Calculated properties

* trigonal HfLi2F6 (space group P-31m, trigonal): r2SCAN bulk over shear modulus 1.57, longitudinal sound speed 4.88 km/s, transverse sound speed 2.86 km/s, mean sound speed 3.17 km/s, Debye temperature 427 K, minimum lattice thermal conductivity 1.2 W/(m K)
* tetragonal BiPdMg2 (space group P4/mmm, tetragonal): r2SCAN bulk modulus 61 GPa
* tetragonal MoTi4N4 (space group I4/m, tetragonal): r2SCAN reflectance (450 nm) 59 %, reflectance (550 nm) 62 %, reflectance (633 nm) 62 %, reflectance (650 nm) 61 %
* trigonal IrFeYO6 (space group P-31c, trigonal): r2SCAN+U electron effective mass 1.00 m_e